## Mg2BeZn3 in R-3m, No. 166
DFT-r2SCAN results
mean atomic volume: 14.9 Å^3/atom

## Cd2Ti3O8 in C2/m, No. 12
DFT-r2SCAN results
magnetization M: 0.00 μB per atom

## YSiH in Cmcm, No. 63, element: H
r2SCAN, harmonic results
RMS displacement of H along one axis at 298 K (r2SCAN): 0.144 Å

## K2Zn3SiAs4 in C222, No. 21
r2SCAN with independent particles and r2SCAN's gap results
ε∞ (IPA): 9.23
spread of the absorption onset energy E_onset between polarisations: 0.05 eV

## CaRu2As2 in I4/mmm, No. 139
DFT-PBEsol results
logarithmic average phonon frequency ω_log: 15.9 meV
electron–phonon coupling constant times mean square phonon energy: 96 meV²

## AgRhS2 in R3m
DFT-r2SCAN results
magnetization M: 0.00 μB per atom

## MgSb2I2 in R-3m, No. 166, temperature: 300, bands: hse06, carriers: holes, doping: 19
AMSET (r2SCAN's bands fitted to HSE06's, with spin-orbit coupling) results
polar optical phonon scattering rate of holes in the pure crystal at 300 K: 52.0 per ps
thermoelectric power from AMSET for 10¹⁹ holes/cm³ at 300 K: 271 uV/K

## Ca2BeSi3N6 in P1, No. 1
DFT-HSE06 results
calculated band gap Eg: 4.59 eV

## Mg4Pd2Cu3In in P4/mmm, No. 123
a learned potential, quasi-harmonic to first order, on a structure that the potential relaxed and DFT didn't results
direction-averaged linear CTE at 300 K (MLIP): 19.5 ×10⁻⁶ K⁻¹
mean Grüneisen constant at 300 K using a machine-learned force field: 2.00
thermal pressure coefficient αK_T at 300 K (MLIP): 4.96 MPa/K
a-axis CTE at 300 K (MLIP): 18.8 ×10⁻⁶ K⁻¹
b-axis CTE at 300 K (ML potential): 18.8 ×10⁻⁶ K⁻¹
coefficient of linear thermal expansion parallel to c at 300 K (machine learning force field): 21.1 ×10⁻⁶ K⁻¹

## bismuth indate (BiInO3) in Pnma, No. 62
DFT-r2SCAN results
heat of formation: -1.53 eV atom⁻¹

## Na6SnO5 in I4mm, No. 107
a calculation of effective masses (r2SCAN on HSE06's structure, without spin-orbit coupling) results
average hole effective mass (r2SCAN): 4.26 m0
electron effective mass for density of states calculations: 0.36 m0
electron effective mass in the lightest direction: 0.36 m0
electron effective mass in the heaviest direction: 0.37 m0
splitting between the lowest and next conduction bands at the conduction band minimum: 4.04 eV
DOS effective mass md* for holes: 4.11 m0

## LiSrSb in Pnma, start: r²SCAN
G0W0 from r2SCAN results
minimum direct band gap Eg (G0W0 on r2SCAN): 1.59 eV
difference between the direct and fundamental band gaps (G0W0 from r2SCAN): 0.00 eV

## Ca(N3)Cl in P21/m
DFT-r2SCAN results
remark: without LO-TO splitting
maximum zone-center phonon frequency (no LO-TO splitting): 2167 cm-1

## Sr2PtGaGe2 in Fmmm, No. 69
r2SCAN+rVV10 results
charge-current spin polarization Pj (majority spin positive): 0.0 %
rms Fermi velocity: 5.13 10⁵ m/s
lowest Drude plasma frequency in any crystal direction: 2.41 eV
ρλ figure of merit: 20.8 10⁻¹⁶ Ω m²
(ρλ)_min (best transport axis): 16.8 10⁻¹⁶ Ω m²
worst-axis ρλ product: 38.8 10⁻¹⁶ Ω m²

## BeVO2(PO4) in P1
DFT-r2SCAN results
magnetization M: 0.00 μB per atom

## Na2AuSb in Cmcm, No. 63
r2SCAN+rVV10 results
heat of formation: -0.51 eV atom⁻¹

## Cd3Co2O6 in C2/m, No. 12
DFT-HSE06 results
calculated min. direct gap: 2.50 eV

## Na3LuTiO5 in C2/m, No. 12
DFT-HSE06 results
magnetization M: 0.00 μB per atom

## Cs2RbKO4 in Pmm2, No. 25, temperature: 300
PET-OMAD, anharmonic (SCPH), at 300 K (on a structure that the potential relaxed and DFT didn't) results
volume at 300 K from SCPH with a machine-learned potential: 23.77 Å^3/atom

## Sc2ON in R-3m, No. 166
phonons alone in r2SCAN, at 300 K results
mean free path of conduction electrons at 300 K with the r2SCAN meta-GGA: 10.4 nm

## Cu4TiTe4 in P-43m, No. 215
DFT-r2SCAN results
heat of formation: -0.34 eV atom⁻¹

## SrCd2Sb2 in P-3m1, No. 164
r2SCAN+rVV10 results
me*: 0.14 m0

## TaOICl in C2/m, No. 12, temperature: 300
r2SCAN+rVV10 results
four-phonon contribution to the total scattering rate of heat-carrying phonons at 300 K (BTE, r2SCAN): 9 %
phonon mean free path at 50% cumulative lattice thermal conductivity at 300 K (BTE, r2SCAN): 35.6 nm

## SrAu4As2 in R-3m
DFT-r2SCAN results
magnetization M: 0.00 μB per atom